DFT results

Calculations on hexagonal GaTaTe₂ (P-6m2) with r²SCAN yield a formation energy of -0.14 eV/atom.